Simulation summary

Formula  System  Method  Remark  Result
amorphous SiO2 with 4.1×10¹⁴ OH/cm²  reaction [C4H9O3P]H* + Hf(OtBu)4 → [C4H9O3P]Hf(OtBu)3* + tBuOH (Hf(OtBu)4 = tetrakis(tert-butoxo)hafnium) at a full inhibitor layer of butylphosphonic acid (bound by BuPO3H2 + OH* → PC4H10O3* + H2O; 3.4 per nm²), at a gas pressure of 10 Pa, in a 1.45 nm² simulation cell  transition-state theory on rev-vdW-DF2//r2SCAN+rVV10  not checked against measurements; crowded by its periodic images; from a constrained structure, not a true saddle; one patch of a glass that a learned potential made; the slab has a lower form; the top may be a constrained point on the way into the layer; with estimated vibrations  E_a(from adsorbed state, 250 °C) in the Arrhenius rate law 0.79 eV; log10 k_fwd (k_fwd in s⁻¹, adsorbed reactant) at 250 °C 1.2
bare (110) face of tungsten  reaction [C4H3N]H* + HfCp(NMe2)3 → [C4H3N]Hf(C5H5)(NMe2)2* + HNMe2 (HfCp(NMe2)3 = (cyclopentadienyl)tris(dimethylamido)hafnium) at a full inhibitor layer of pyrrole (bound by pyrrole → C4H4N* + ½ H2; 4.7 per nm²), less one molecule per cell,, at a gas pressure of 10 Pa, in a 1.48 nm² simulation cell  transition-state theory on rev-vdW-DF2//r2SCAN+rVV10  not checked against measurements; from a constrained structure, not a true saddle; with estimated vibrations  E_a(from adsorbed state, 250 °C) in the Arrhenius rate law 0.64 eV; log10 k_fwd (k_fwd in s⁻¹, adsorbed reactant) at 250 °C 2.0; log10 k_r (reverse reaction, k_r in s⁻¹) at 250 °C 10.5; lg of the reactive collision probability at the surface at 250 °C -8.8